First-principles data

formula	symmetry	method	result
tetragonal Ca5Pt2Au	I4/mcm, tetragonal	DFT (r2SCAN)	states at the Fermi level per eV per atom of its element (Ca 3d) 0.42; states at the Fermi level per eV per atom of its element (Pt 5d) 0.11; states at the Fermi level per eV per atom of its element (Au 5d) 0.037
orthorhombic Ca2CoIrN2	Pmmm, orthorhombic	DFT (r2SCAN)	states at the Fermi level per eV per atom of its element (Ca 3d) 0.047; states at the Fermi level per eV per atom of its element (Co 3d) 0.61; states at the Fermi level per eV per atom of its element (Ir 5d) 0.31; states at the Fermi level per eV per atom of its element (N 2p) 0.064
LaCo2GeP	I4mm	DFT (r2SCAN)	states at the Fermi level per eV per atom of its element (La 5d) 0.57; states at the Fermi level per eV per atom of its element (La 4f) 0.082; states at the Fermi level per eV per atom of its element (Co 3d) 0.63; states at the Fermi level per eV per atom of its element (Ge 4s) 0.031; states at the Fermi level per eV per atom of its element (Ge 4p) 0.27; states at the Fermi level per eV per atom of its element (P 3p) 0.15
tetragonal NiRh5Ga4	P4/mmm, tetragonal	DFT (r2SCAN)	states at the Fermi level per eV per atom of its element (Ni 3d) 1.05; states at the Fermi level per eV per atom of its element (Rh 4d) 0.41; states at the Fermi level per eV per atom of its element (Ga 4s) 0.034; states at the Fermi level per eV per atom of its element (Ga 4p) 0.090
orthorhombic CrFe5	Cmmm, orthorhombic	DFT (r2SCAN)	states at the Fermi level per eV per atom of its element (Cr 3d) 0.87; states at the Fermi level per eV per atom of its element (Fe 3d) 0.39
hexagonal Y2ZrZn6	P6/mmm, hexagonal	DFT (r2SCAN)	states at the Fermi level per eV per atom of its element (Y 4d) 0.90; states at the Fermi level per eV per atom of its element (Zr 4d) 1.33; states at the Fermi level per eV per atom of its element (Zn 3d) 0.014
tetragonal Cu2TaS4	P-42m, tetragonal	r²SCAN+rVV10	states at the Fermi level per eV per atom of its element (Cu 3d) 0.47; states at the Fermi level per eV per atom of its element (Ta 5d) 0.059; states at the Fermi level per eV per atom of its element (S 3p) 0.49
Mn3RuIr12	P4/mmm	DFT (r2SCAN)	states at the Fermi level per eV per atom of its element (Mn 3d) 0.51; states at the Fermi level per eV per atom of its element (Ru 4d) 0.78; states at the Fermi level per eV per atom of its element (Ir 5d) 0.79
monoclinic La16Co5Ir3	Cm, monoclinic	DFT (r2SCAN)	states at the Fermi level per eV per atom of its element (La 5d) 0.91; states at the Fermi level per eV per atom of its element (La 4f) 0.086; states at the Fermi level per eV per atom of its element (Co 3d) 0.28; states at the Fermi level per eV per atom of its element (Ir 5d) 0.11
cubic SrCaAgAu	F-43m, cubic	DFT (r2SCAN)	states at the Fermi level per eV per atom of its element (Sr 4d) 1.03; states at the Fermi level per eV per atom of its element (Ca 3d) 0.66; states at the Fermi level per eV per atom of its element (Ag 4d) 0.032; states at the Fermi level per eV per atom of its element (Au 5d) 0.048
perovskite-type TbRh3B	-	DFT (r2SCAN)	states at the Fermi level per eV per atom of its element (Tb 5d) 0.063; states at the Fermi level per eV per atom of its element (Rh 4d) 0.94; states at the Fermi level per eV per atom of its element (B 2p) 0.024
orthorhombic Y3Cu2Ge3	Cmcm, orthorhombic	DFT (r2SCAN)	states at the Fermi level per eV per atom of its element (Y 4d) 0.57; states at the Fermi level per eV per atom of its element (Cu 3d) 0.093; states at the Fermi level per eV per atom of its element (Ge 4s) 0.017; states at the Fermi level per eV per atom of its element (Ge 4p) 0.23
triclinic VS4At	P-1, triclinic	r²SCAN+rVV10	states at the Fermi level per eV per atom of its element (V 3d) 0.81; states at the Fermi level per eV per atom of its element (S 3p) 0.066; states at the Fermi level per eV per atom of its element (At 6p) 0.26
tetragonal Mg2AlSn	I4/mmm, tetragonal	DFT (r2SCAN)	states at the Fermi level per eV per atom of its element (Al 3p) 0.37; states at the Fermi level per eV per atom of its element (Sn 5s) 0.077; states at the Fermi level per eV per atom of its element (Sn 5p) 0.36
cubic Y3GaC	Pm-3m, cubic	DFT (r2SCAN)	states at the Fermi level per eV per atom of its element (Y 4d) 0.10; states at the Fermi level per eV per atom of its element (Ga 4s) 0.001; states at the Fermi level per eV per atom of its element (Ga 4p) 0.037; states at the Fermi level per eV per atom of its element (C 2p) 0.009
V13Mo3	Amm2	DFT (r2SCAN)	states at the Fermi level per eV per atom of its element (V 3d) 1.22; states at the Fermi level per eV per atom of its element (Mo 4d) 0.42